Simulation summary

Crystal & Space group & Case & Theory & Néel temperature TN from a fit to the energies of magnetic orderings [K] \\
\hline
cesium iron oxide CsFeO2 & I-42d & transition: Néel & r²SCAN+U fit to orders, Monte Carlo & 844 \\